bulk self-diffusion of ruthenium
functional: RPBE+D4
remark: the same calculation in r2SCAN missed its lab check
vacancy formation energy Ev^f (Ru): 3.34 eV
SIA formation energy of Ru: 9.05 eV